DFT results

Formula & Symmetry & Case & Theory & Remark & Calculated band gap [eV] \\
\hline
hexagonal Al$_{3}$Ni$_{2}$CoZr$_{3}$ & P$\bar{6}$2m, hexagonal & - & HISS & - & 0.0 \\
monoclinic Ni$_{4}$La$_{3}$Si$_{2}$ & C2/m, monoclinic & - & TASK & - & 0.0 \\
orthorhombic V$_{5}$Ge & Cmmm, orthorhombic & (010) face, thickness t = 18.4 Å & HSE06 hybrid DFT & - & 0.0 \\
cubic BaKSb & F$\bar{4}$3m, cubic & - & HISS & - & 2.0 \\
tetragonal FeVTa$_{2}$ & P4/mmm, tetragonal & (110) face, thickness t = 6.5 Å & MGGAC & - & 0.0 \\
orthorhombic Y$_{2}$Se$_{2}$Te & Immm, orthorhombic & (100) face, thickness t = 8.4 Å & GW (G0W0@PBEsol) & - & 2.8 \\
Zr5Fe4Rh & P4/mmm & (101) surface, 12.4 Å film & HSE06 hybrid DFT & - & 0.0 \\
monoclinic GaInNAs & Cm, monoclinic & (010) face, thickness t = 9.2 Å & DFT (PBEsol) & doubtful: the gap is so narrow that the bands may be crossed or inverted & 0.0 \\